Simulation summary

| formula | case | method | remark | result |
|---|---|---|---|---|
| the reaction CH3OH* → CH2OH* + H* on Rh(111) precovered with 3.0 PF3 per nm² | 1.01 nm² cell | r²SCAN+rVV10//rev-vdW-DF2 | not checked against measurements; the slab's lower magnetic state isn't used | reaction energy (each species adsorbed separately) -0.20 eV |
| dissociation of adsorbed CHOH into adsorbed CH and OH on the Al-terminated NiAl(100) surface | - | rev-vdW-DF2 | not checked against measurements | reaction energy (each species adsorbed separately) -2.07 eV |
| CH2NH2(a) → CH2(a) + NH2(a), RuAl(110), Al/Ru termination | - | RPBE//rev-vdW-DF2 | not checked against measurements | reaction energy (each species adsorbed separately) -0.21 eV |
| reaction Cu(cyclo[CH2CH2CHCHCH2CHCHCH])* → Cu* + cyclo[CH2CH2CHCHCH2CHCHCH]* on Al/Cu-terminated η2-CuAl(001) (axes b < c < a) | - | optB88-vdW//rev-vdW-DF2 | this method puts whole depositions too far uphill | reaction energy (each species adsorbed separately) -0.20 eV |
| Ge(001)-(2×1), bare except at the reaction site | reaction AsH2* → AsH* + H* (decomposition of an adsorbed fragment; the group's H moves to a surface Ge atom that is three or more bonds from its site, and its As atom bonds to a surface Ge atom that is two bonds from its site) at the two atoms of one dimer (Ge-AsH2 and Ge-H), 2.56 nm² slab cell | rev-vdW-DF2//r²SCAN+rVV10 | not checked against measurements | reaction energy (to the product, at the best site found) -0.16 eV |
| vitreous SrTiO3 | reaction Sr-O + HF → Sr-F + H-O of one molecule with one Sr-O bond, for cleavage of one typical Sr–O bond of length 2.66 Å, Sr center bound to 6 O, departing O bound to 1 Ti and 3 Sr, angles at O of 96°, 98° and 107° to the bond | r²SCAN on r²SCAN+rVV10 geometries | the same calculation in r2SCAN+rVV10 missed its lab check on reaction energies; a learned potential made the glass; other bonds change too; the search is unsure in glasses with a metal; the molecule falls apart with no barrier | reaction energy (from the free gas and the empty glass, negative if favourable) -0.89 eV |
| hydroxylated wurtzite ZnO(0001), OH_br density = 5.6 nm⁻² (br = bridging) | reaction O-H* + O-Zn(OH)* → (O)2Zn* + H2O (condensation; following O-H* + ZnMe2 → O-ZnMe* + CH4 and then O-ZnMe* + H2O → O-Zn(OH)* + CH4; the grafted Zn is bonded to one O and one OH of the surface), 1.08 nm² slab cell | ωB97M-V//r²SCAN+rVV10 | not checked against measurements; may be largely strain; the polar slab has an unscreened field | reaction energy (to the separated products) 2.08 eV; reaction energy (to the adsorbed products, before desorption) 1.29 eV; desorption energy of the gaseous product 0.79 eV |
| the reaction Cu(iPr-amd)* + H* → Cu* + HiPr-amd* on Al/Cu-terminated θ-CuAl2(101) | HiPr-amd: N,N'-diisopropylacetamidine, iPr-amd: N,N'-diisopropylacetamidinate | RPBE//rev-vdW-DF2 | this method puts whole depositions too far uphill | reaction energy (each species adsorbed separately) -0.12 eV |